First-principles data

Q: What does ωB97M-V//ωB97X-D3(BJ) give for ion-pair production in the gas phase (e + BCl₂(OSiH₃) → BCl₂⁺ + SiH₃O⁻ + e) (remark: not checked against measurements)?
A: The 0 K thermochemical limit for the reaction is 10.49 eV.